## initially bare Cu(110), then modified (added N: 8.4 per nm²), recoil ejection of N from the surface, kick along the outward normal to the N atom, which has 4 N-Cu bonds to the surface and is outermost, 0.72 nm² cell at 0 K, one trajectory after a recoil of 6.308 eV
r²SCAN molecular dynamics results
restoring force on N at 5.92 fs: 3.29 eV/Å
restoring force on N at 12.81 fs: 3.76 eV/Å
restoring force on N at 20.25 fs: 2.82 eV/Å
restoring force on N at 32.56 fs: 0.82 eV/Å
restoring force on N at 47.75 fs: 0.40 eV/Å
restoring force on N at 64.55 fs: 0.18 eV/Å